Simulation summary

vdW-DF2 gives octafluorocyclobutane adsorbed on bare TiN(100) (molecular adsorption, coverage 0.86 nm⁻²) (remark: the same calculation in r2SCAN+rVV10 missed its lab check; at best metastable, as a reacted form is lower in r2SCAN+rVV10) a ΔE_ads (negative means binding) of -0.36 eV.
B2GP-PLYP-D3(BJ)//ωB97X-D3(BJ) predicts that the production of NH2⁻ plus MoO2Cl by dissociative attachment of a free electron to vapor-phase MoO2Cl(NH2) (remark: not checked against measurements) has a 0 K thermochemical threshold energy of 3.38 eV.